DFT results

| Crystal | Symmetry | Case | Method | Volume [Å³ per atom] |
|---|---|---|---|---|
| V3Te2Se4 | Cm | +2% [010] uniaxial strain | r²SCAN+D3(BJ) | 21.4 |
| ZnCdNbN3 | Cm | - | SevenNet-0+D3(BJ) (machine-learned potential) | 14.1 |
| RbK4CuBi2 | R-3m | - | HSE06 | 39.0 |
| SnSi6C3Ge4 | Cm | +0.75% [100] uniaxial strain | PBEsol | 16.1 |